Simulation summary

## tetragonal RhIr2Cu (space group No. 99)
r²SCAN results
ε_2^inter(0.5 eV): 162
ε_2^inter(0.75 eV): 110
ε_2^inter(1 eV): 103
ε_2^inter(1.25 eV): 77
ε_2^inter(1.5 eV): 45
ε_2^inter(2 eV): 33